DFT results

Compound	Symmetry	Functional	Result
trigonal RbNpCl6	#163	r2SCAN+rVV10 shifted to the HSE06 gap	refractive index at 589 nm (across c) 1.87; refractive index at 589 nm (along c) 1.83
rhombohedral RbSmO2	#166	r2SCAN shifted to the HSE06 gap	refractive index at 589 nm (across c) 1.91; refractive index at 589 nm (along c) 1.83
orthorhombic Cs2KScSb2	#72	r2SCAN+rVV10 shifted to the HSE06 gap	refractive index at 589 nm (along a) 2.86; refractive index at 589 nm (along b) 3.01; refractive index at 589 nm (along c) 3.26
hexagonal ordered K2.5Na0.5P	#194	r2SCAN+rVV10 shifted to the HSE06 gap	refractive index at 589 nm (across c) 2.15; refractive index at 589 nm (along c) 3.47
monoclinic Y(SeO4)F	#12	r2SCAN shifted to the HSE06 gap	refractive index at 589 nm (along b) 1.65; refractive index at 589 nm (at 44° from a) 1.71; refractive index at 589 nm (at 28° from c) 1.71
monoclinic Rb2TcCl4F2	#12	r2SCAN+rVV10 shifted to the HSE06 gap	refractive index at 589 nm (at 50° from a) 1.69; refractive index at 589 nm (at 39° from c) 1.88; refractive index at 589 nm (at 3° from b) 1.91
tetragonal Ag(XeF2)2(PF6)	#140	r2SCAN+rVV10 shifted to the HSE06 gap	refractive index at 589 nm (across c) 1.93; refractive index at 589 nm (along c) 2.18
orthorhombic Rb4ClF3	#65	r2SCAN+rVV10 shifted to the HSE06 gap	refractive index at 589 nm (along a) 1.50; refractive index at 589 nm (along b) 1.49; refractive index at 589 nm (along c) 1.49
Ca2TaWO6	R3	r2SCAN+U shifted to the HSE06 gap	refractive index at 589 nm (across c) 2.79; refractive index at 589 nm (along c) 2.70
orthorhombic C11H8N2	#43	r2SCAN+rVV10 shifted to the HSE06 gap	refractive index at 589 nm (along a) 1.85; refractive index at 589 nm (along b) 1.56; refractive index at 589 nm (along c) 2.34
TiTaO4	Pc	r2SCAN+U shifted to the HSE06 gap	refractive index at 589 nm (along b) 2.28; refractive index at 589 nm (at 30° from a) 2.36; refractive index at 589 nm (at 30° from c) 2.40
orthorhombic SrMg2ZnF8	#65	r2SCAN shifted to the HSE06 gap	refractive index at 589 nm (along a) 1.42; refractive index at 589 nm (along b) 1.42; refractive index at 589 nm (along c) 1.43
trigonal Ba3MgPa2O9	#164	r2SCAN shifted to the HSE06 gap+SOC	refractive index at 589 nm (across c) 1.97; refractive index at 589 nm (along c) 1.99
trigonal GdScCCl2	#156	r2SCAN+rVV10 shifted to the HSE06 gap	refractive index at 589 nm (across c) 3.01; refractive index at 589 nm (along c) 2.72
monoclinic C4H4N8O2	#14	r2SCAN+rVV10 shifted to the HSE06 gap	refractive index at 589 nm (at 43° from c) 1.49; refractive index at 589 nm (along b) 1.91; refractive index at 589 nm (at 25° from a) 2.29
orthorhombic magnesium selenate (MgSeO4)	#62	r2SCAN shifted to the HSE06 gap	refractive index at 589 nm (along a) 1.70; refractive index at 589 nm (along b) 1.73; refractive index at 589 nm (along c) 1.71
Na6ZrO5	I4mm	r2SCAN shifted to the HSE06 gap	refractive index at 589 nm (across c) 1.74; refractive index at 589 nm (along c) 1.73
orthorhombic Sr2CaP2	#36	r2SCAN+rVV10 shifted to the HSE06 gap	refractive index at 589 nm (along a) 3.05; refractive index at 589 nm (along b) 2.86; refractive index at 589 nm (along c) 2.91
monoclinic TeSe2O6	#14	r2SCAN shifted to the HSE06 gap	refractive index at 589 nm (at 8° from c) 2.15; refractive index at 589 nm (along b) 2.35; refractive index at 589 nm (nearly perpendicular to the bc plane) 2.36
trigonal Sr2Bi2Se5	#164	r2SCAN+rVV10 shifted to the HSE06 gap	refractive index at 589 nm (across c) 3.91; refractive index at 589 nm (along c) 3.39
triclinic Ba4TiN4	#2	r2SCAN shifted to the HSE06 gap	refractive index at 589 nm (at 36° from c) 2.83; refractive index at 589 nm (at 41° from b) 2.92; refractive index at 589 nm (at 45° from a) 3.28
monoclinic PbCd2ZnF8	#10	r2SCAN shifted to the HSE06 gap	refractive index at 589 nm (at 34° from a) 1.63; refractive index at 589 nm (at 34° from c) 1.64; refractive index at 589 nm (along b) 1.67
trigonal HgInSBr	#156	r2SCAN+rVV10 shifted to the HSE06 gap	refractive index at 589 nm (across c) 2.54; refractive index at 589 nm (along c) 3.07
rhombohedral PrUO4	#166	r2SCAN+U shifted to the HSE06 gap	refractive index at 589 nm (across c) 2.24; refractive index at 589 nm (along c) 2.26
KRuIO6	P312	r2SCAN shifted to the HSE06 gap	refractive index at 589 nm (across c) 2.77; refractive index at 589 nm (along c) 1.89
wolframite-type gallium orthotantalate	-	r2SCAN shifted to the HSE06 gap	refractive index at 589 nm (along b) 2.08; refractive index at 589 nm (at 24° from a) 2.13; refractive index at 589 nm (at 23° from c) 2.17
triclinic TlAlSi3O8	#2	r2SCAN shifted to the HSE06 gap	refractive index at 589 nm (at 21° from c) 1.65; refractive index at 589 nm (at 36° from a) 1.66; refractive index at 589 nm (at 32° from b) 1.66
rhombohedral Li3Y3VS8	#166	r2SCAN shifted to the HSE06 gap	refractive index at 589 nm (across c) 2.79; refractive index at 589 nm (along c) 2.55
tetragonal Ga2SbS4	#87	r2SCAN+rVV10 shifted to the HSE06 gap	refractive index at 589 nm (across c) 2.70; refractive index at 589 nm (along c) 2.17
SbNS	P21/c	r2SCAN+rVV10 shifted to the HSE06 gap	refractive index at 589 nm (nearly perpendicular to the bc plane) 2.19; refractive index at 589 nm (along b) 2.77; refractive index at 589 nm (at 9° from c) 2.79
trigonal Mn2Ga2Se5	#164	r2SCAN+rVV10 shifted to the HSE06 gap	refractive index at 589 nm (across c) 2.93; refractive index at 589 nm (along c) 3.38
C16H16N2O4Se	C2/c	r2SCAN+rVV10 shifted to the HSE06 gap	refractive index at 589 nm (at 46° from c) 1.57; refractive index at 589 nm (along b) 1.90; refractive index at 589 nm (at 43° from a) 2.27